DFT results

| Formula | System | Functional | Remark | ΔG_rxn at 25 °C [kJ mol⁻¹] | Reaction energy (electronic, no ZPE or thermal corrections) [kJ mol⁻¹] |
|---|---|---|---|---|---|
| aq. reaction producing SiH3(NH2) + SiH4 from NH3 + Si2H6 | undissociated species, c = 1 mol/L, pure H2O as implicit solvent only | ωB97M-V/SMD//B3LYP-D4 | checked against only a few measurements | -43.9 | -38.3 |